DFT results

Compound & Symmetry & Case & Functional & Remark & Result \\
\hline
Ga$_{3}$Al$_{5}$PAs$_{7}$ & No. 6 & neutral gallium interstitial, supercell size: 32 atoms, reference: pure elements & r2SCAN+SOC & doubtful: it includes the strain energy of another functional's geometry & energy of formation 3.45 eV \\
Ge2STe & Pmc21 & sheet, 2 layers & LDA & doubtful & ionization potential 4.63 eV \\
VPd2Ag & P4/mmm & (110) surface, 9.8 Å film & PBEsol & - & electron work function 4.64 eV \\
(001)-oriented Zr$_{4}$TaN$_{4}$ surface & No. 87 & 4.6 Å slab & HISS & - & calculated band gap 0.00 eV \\
Si$_{2}$GeSn & No. 166 & boron replacing silicon (next to 3 Ge and 1 Sn), 1 of 16 replaced & MS-B86bl & doubtful: it includes the strain energy of another functional's geometry & ΔE$_{sub}$ 1.24 eV \\
Co3Sn4 & R-3m & (10-11) surface, 10.3 Å film & r2SCAN & - & electron work function 4.40 eV \\
(101)-oriented Co$_{5}$Si surface & No. 123 & 7.4 Å slab & r2SCAN & - & net magnetization 1.38 μ_B/atom \\
(0001)-oriented MgAg$_{3}$ surface & No. 194 & 7.1 Å slab & r2SCAN & - & calculated band gap 0.00 eV \\
MgHf$_{2}$Pd$_{9}$ & No. 123 & neutral magnesium-on-hafnium antisite defect, calculated in a cell of 24 atoms & r2SCAN & - & density of electronic states g(E) within roughly 0.4 eV on either side of the Fermi level 0.647 states/eV per atom \\
(010)-oriented SrSnS$_{2}$ surface & No. 8 & 8.8 Å slab & optB86b-vdW & - & calculated minimum direct band gap 0.930 eV \\
AuCu2Sn3 & P-3m1 & - & HSE06 & doubtful: it includes the strain energy of another functional's geometry & formation enthalpy -0.07 eV atom⁻¹ \\
Ag$_{2}$AuGaF$_{6}$ & No. 12 & - & SevenNet-l3i5 (machine-learned potential) & without LO-TO splitting & highest Γ-point phonon frequency 492 cm^-1 \\
(110)-oriented Sc$_{3}$NiZn$_{2}$ surface & No. 123 & 4.6 Å slab & PBEsol & - & density of electronic states g(E) within roughly 0.2 eV on either side of the Fermi level 1.225 states/eV per atom \\
LaGdCd$_{6}$ & No. 187 & - & PBEsol & - & calculated band gap 0.00 eV \\
Y$_{2}$AgZn$_{4}$Al$_{3}$ & No. 21 & magnesium replacing zinc (site 2 of 3), 1 of 12 replaced & PBEsol & doubtful & density of electronic states g(E) within roughly 0.4 eV on either side of the Fermi level 0.398 states/eV per atom \\
WC-type ZrSe & - & - & r2SCAN & - & unit-cell parameter a 3.580 Å; lattice parameter c 3.625 Å; D$_{calc}$ 7.023 g/cm³; average nearest-neighbor distance 2.749 Å; min. internuclear distance 2.749 Å \\
(001)-oriented Ta$_{2}$Nb$_{2}$Ru surface & No. 139 & 16.3 Å slab & HSE06 & doubtful: it includes the strain energy of another functional's geometry & γ$_{surf}$ 3.47 J m⁻² \\
RhAg$_{7}$ & No. 225 & zinc replacing silver (next to 12 Ag), with 3.57% zinc & r2SCAN & - & density of electronic states g(E) within roughly 0.4 eV on either side of the Fermi level 0.384 states/eV per atom \\
In$_{6}$Al$_{2}$N$_{5}$P$_{3}$ & No. 8 & neutral vacancy on the phosphorus sublattice (site 2 of 3), calculated in a cell of 32 atoms & PBEsol & - & density of electronic states g(E) within roughly 0.4 eV on either side of the Fermi level 0.116 states/eV per atom \\
YTaO$_{4}$ & No. 31 & - & HSE06 & - & unit-cell parameter a 3.545 Å; unit-cell edge length b 7.911 Å; lattice parameter c 5.460 Å \\
Au$_{2}$In$_{3}$Sn & No. 115 & neutral indium-on-gold antisite defect, calculated in a cell of 24 atoms & HSE06 & - & density of electronic states g(E) within roughly 0.4 eV on either side of the Fermi level 0.305 states/eV per atom \\
(11-20)-oriented CsCO$_{3}$ surface & No. 167 & 11.9 Å slab & PBEsol & - & γ$_{surf}$ 0.15 J m⁻² \\
(11-20)-oriented Na$_{4}$CdAs$_{2}$ surface & No. 166 & 7.7 Å slab & HSE06 & - & ionization potential 3.91 eV \\
Ca$_{3}$MgIn$_{12}$ & No. 123 & neutral vacancy on the calcium sublattice (site 1 of 2), calculated in a cell of 32 atoms & r2SCAN & - & density of electronic states g(E) within roughly 0.4 eV on either side of the Fermi level 0.471 states/eV per atom \\